First-principles data

At the r2SCAN level, the (100) surface of V4Al3 (I4/mmm) (7.8 Å film) shows a work function of 3.58 eV.
According to r2SCAN, the (110) surface of MgZrPd2 (Fm-3m) (4.6 Å film) has a work function of 3.84 eV.
According to vdW-DF-cx, the (010) surface of In3BiTe (P21/m) (9.4 Å film) (remark: doubtful) has a work function of 3.73 eV.
According to HSE06, the (110) surface of monoclinic zirconium ditelluride (#12) (10.7 Å slab) (remark: doubtful) has a work function of 4.46 eV.
According to r2SCAN, a (110) thin film of RuPtNi₂Al₂ (around 8 angstroms thick, outermost aluminum swapped out for copper) (remark: doubtful: the cell isn't fully relaxed) has a work function of 4.95 eV.
According to r2SCAN, the (100) surface of tetragonal RhNi (#141) (3.6 Å slab) (remark: doubtful) has a work function of 4.81 eV.
At the HISS level, the (110) surface of tetragonal IrCoPtAl (#99) (3.9 Å slab) shows a work function of 4.62 eV.
At the PBEsol level, a (112̄0) thin film of In₃Te₂ (≈9-Å-thick layer) shows a work function of 4.29 eV.
According to r2SCAN, the (100) surface of tetragonal TaVGe (#129) (8.9 Å slab) has a work function of 4.26 eV.
At the rVV10 level, a (101̄0) thin film of Y₃CuAl₅ (ca. 12 Å thick, in the ordered crystal's own setting) shows a work function of 3.54 eV.
According to SCAN+rVV10, a (10-10) film of FeB2 (about 10 Å thick, with Co for the outermost Fe) has a work function of 4.82 eV.
According to PBEsol+D3(BJ), the (001) surface of tetragonal Mg₄In₄Sn (#139) (4.4 Å slab) has a work function of 3.75 eV.
According to HISS, the (112̄0) surface of hexagonal HfNbCS (#187) (5.0 Å slab) has a work function of 3.61 eV.
At the PBEsol level, the (101) surface of tetragonal La₅YAg₄ (#123) (11.0 Å slab) shows a work function of 3.42 eV.
At the vdW-DF3-opt2 level, the (100) surface of orthorhombic CaAu₂Zn₅ (#71) (9.5 Å slab) shows a work function of 4.07 eV.
At the vdW-DF2 level, the (112̄0) surface of trigonal NbWSi₂C₄ (#156) (7.8 Å slab) shows a work function of 4.63 eV.